DFT results

At the PBEsol level, orthorhombic europium indium phosphide (Eu$_3$In$_2$P$_4$) (Pnnm) shows an enthalpy of formation of -0.91 eV/atom.

According to HSE06, rock-salt CaS (Fm$\bar{3}$m) has an enthalpy of formation of -2.33 eV/atom. As measured, CaS (Fm-3m) has a formation enthalpy of -476 kJ/mol (298 K).

At the LAK level, defect chalcopyrite HgIn$_2$Se$_4$ shows an enthalpy of formation of -0.58 eV/atom.

At the PBE0 level, ZnB12O24H10 (P2_1/c) shows an enthalpy of formation of -2.03 eV/atom.

According to LAK, delafossite CoPdO2 (R-3m) has an enthalpy of formation of -1.18 eV/atom.

According to r²SCAN, rhombohedral RbTi$_2$(PO$_4$)$_3$ (R$\bar{3}$c) has an enthalpy of formation of -2.80 eV/atom.

According to LDA, tetragonal europium selenide (EuSe$_2$) (I4/mcm) has an enthalpy of formation of -1.45 eV/atom.

At the LAK level, L12 ZrRh$_3$ (Pm$\bar{3}$m) shows an enthalpy of formation of -0.71 eV/atom.

According to MS2, cubic intermetallic YAl$_2$ (Fd$\bar{3}$m) has an enthalpy of formation of -0.56 eV/atom. As measured, YAl2 (Fd-3m) has a formation enthalpy of -151 kJ/mol (298 K).

According to LDA, α-GeS has an enthalpy of formation of -0.32 eV/atom. Experiment gives GeS (Pnma) a formation enthalpy of -69 kJ/mol (orthorhombic).

At the optB86b-vdW level, cubic intermetallic Pd$_2$MnSn (Fm$\bar{3}$m) shows an enthalpy of formation of -0.38 eV/atom.

According to r2SCANh, monoclinic sodium cobalt oxide (Na$_7$Co$_2$O$_6$) (C2/c) has an enthalpy of formation of -1.46 eV/atom.

According to PBE0, Cs2CO3 (P21/c) has an enthalpy of formation of -1.79 eV/atom. Experiment gives it a formation enthalpy of -1139.7 kJ/mol (298 K).

At the LAK level, Hf5Sn3 (P63/mcm) shows an enthalpy of formation of -0.30 eV/atom.

At the HSE06 level, CaF2-type CoSi$_2$ shows an enthalpy of formation of -0.28 eV/atom. In the lab, it shows a formation enthalpy of -24.6 kcal/mol (298 K).

According to optB86b-vdW, CsCl-type CsAu (Pm$\bar{3}$m) has an enthalpy of formation of -0.37 eV/atom.

At the AM05 level, rock-salt HoN shows an enthalpy of formation of -1.77 eV/atom. When it is measured, the formation enthalpy is -356 kJ/mol (rock salt).

At the LDA level, cubic Laves phase LuAl$_2$ shows an enthalpy of formation of -0.50 eV/atom.

At the r²SCAN level, alpha-CuN$_3$ shows an enthalpy of formation of 0.59 eV/atom. In the lab, it shows a formation enthalpy of 66.7 kcal/mol (298 K, azide).

According to revTPSS, 9R-BaRuO$_3$ has an enthalpy of formation of -1.85 eV/atom.

At the r2SCANh level, Cr3Si-type Mo$_3$Si shows an enthalpy of formation of -0.34 eV/atom. As measured, it has a formation enthalpy of -125.2 kJ/mol (single crystal, 298 K).

According to revPBE+D3, monteponite (CdO) has an enthalpy of formation of -1.03 eV/atom. As measured, it has a formation enthalpy of -256.1 kJ/mol (monteponite, 298 K).

According to optB86b-vdW, rhombohedral intermetallic LuCo$_3$ (R$\bar{3}$m) has an enthalpy of formation of -0.23 eV/atom.

According to rev-vdW-DF2, orthorhombic indium bromide (InBr) (Cmcm) has an enthalpy of formation of -0.71 eV/atom. Experimentally, it has a formation enthalpy of -175.3 kJ/mol (298 K).

At the HSE06, corrected for spin-orbit coupling level, trigonal Cs$_3$Sb$_2$Br$_9$ (P$\bar{3}$m1) shows an enthalpy of formation of -1.28 eV/atom.

At the PBE0 level, CaTe2O5 (P21/c) shows an enthalpy of formation of -1.64 eV/atom.

At the r2SCANh level, orthorhombic ScSI (Pmmn) shows an enthalpy of formation of -1.93 eV/atom.

At the PBE+D3 level, β-NaBH$_4$ (P4$_2$/nmc) shows an enthalpy of formation of -0.36 eV/atom. In the lab, NaBH4 (Fm-3m) shows a formation enthalpy of -188.6 kJ/mol (298 K).

According to PET-OMat (a learned potential that was trained on PBE), at its own relaxed structure and not DFT's, millerite (NiS) (R3m) has an enthalpy of formation of -0.34 eV/atom. In experiments on NiS (R3m), the formation enthalpy is -82 kJ/mol (millerite, 298.15 K).

According to r2SCAN+rVV10, Ag2GeS3 (Cmc21) has an enthalpy of formation of -0.28 eV/atom. In experiments on Ag2GeS3 (Cmc21), the formation enthalpy is -198 kJ/mol (298 K, EMF).

According to OFR2, tetragonal iron arsenide (Fe$_2$As) (P4/nmm) has an enthalpy of formation of -0.04 eV/atom.

According to PBE0, trigonal BaCu$_2$GeS$_4$ (P3$_1$21) has an enthalpy of formation of -0.99 eV/atom.